Calculations on Cl_F (1-fold site) in cesium tetrafluoroantimonate (CsSbF₄) in C2 (site fraction 1/16) with DD-PBE0 yield a calculated largest energy gap near the Fermi level of 7.776 eV and a calculated energy gap between occupied and unoccupied states of 7.776 eV. Calculations on the (001) surface of Sc2TiO5 in Cmcm (15.0 Å film) with vdW-DF3-opt1 (remark: doubtful: it includes the strain energy of another functional's geometry) yield a γ_surf of 1.3 J m⁻². With GGA-PBEsol, we obtain for Br substituting for I (site 2 of 2) in Gd7RuI12 in R-3 (8.33% Br) an a-axis lattice constant of 15.45 angstrom, a c-axis length of 10.70 angstrom, a mean distance between the dopant and its 3 nearest neighbours of 2.936 angstrom and a per-atom volume change ΔV/V0 of 0.057 %. Calculations on Al substituting for Sn in Hf4SnC2Bi in P-6m2 (1 in 4) with r²SCAN (remark: doubtful) yield an energy of substitution of 0.2 eV.